Computed values

[DFT (r2SCAN)] non-crystalline InGaZnO₄, O atom (bonded to 3 In and 1 Zn; 3.13 Å from the defect) at an O vacancy (charge 0; the missing O was bonded to 2 In and 1 Zn; nearest metals In at 1.7 Å, In at 2.0 Å, Zn at 2.6 Å, Ga at 3.4 Å and Ga at 3.7 Å) (remark: not checked against measurements; a learned potential made the glass; with the core hole its sign may differ): O 1s BE shift (initial state only) vs. mean O BE of the defect-free film = 0.43 eV, ΔEB(O 1s, initial state) with respect to the same site in the defect-free cell = 0.03 eV